Calculated properties

Crystal & Space group & Functional & Result & measured \\
\hline
Cs2LiRhBr6 & P-3m1 & hybrid DFT (HSE06) & calculated band gap 2.9 eV & - \\
ScMgRhPt & F-43m & DFT (r2SCAN) & bulk resistivity at room temperature 8 μΩ cm & - \\
Cs2GeSbAs & Pbam & r2SCAN+rVV10 & V/N 40 Å^3/atom & - \\
PbSnS2 & P4/mmm & r2SCAN+rVV10 & density 6.41 g/cm³; energy above the lowest-energy combination of other phases 54 meV atom⁻¹; cohesive energy of the solid 3.72 eV atom⁻¹; total DOS at the Fermi energy 0.01 per eV per atom & PbSnS2 (teallite, Pnma): density 6.4 g/cm³ \\
cesium hexafluoroniobate (CsNbF6) & R-3 & hybrid DFT (HSE06) & calculated band gap 7.6 eV & - \\
KSrGaH6 & F-43m & r2SCAN+rVV10 & V/N 16 Å^3/atom & - \\
MgIr4Al3 & Im-3m & DFT-PBEsol & formation energy per atom -0.8 eV atom⁻¹ & - \\
NbO2I & P21/m & hybrid DFT (HSE06) & calculated direct band gap 1.93 eV & - \\